Calculations on F-decorated O vacancy near the interface of amorphous Al2O3 on amorphous In3GaZn2O8 (at a depth of 1.3 Å in amorphous In3GaZn2O8 from interface 1) with r2SCAN (remark: one site in one model; shallow levels aren't counted) yield a stable charge q between the valence and conduction band edges of a-In3GaZn2O8 of 1 e.

Calculations on H interstitial near the amorphous HfO2/amorphous In3GaZn2O8 interface (on the a-HfO2 side, 1.7 Å from interface 1, bonds: 1 O at charge +1, 1 In and 1 Zn at charge -1) with r2SCAN (remark: one site in one model; shallow levels aren't counted) yield a stable charge q between the valence and conduction band edges of a-In3GaZn2O8 of 1 e.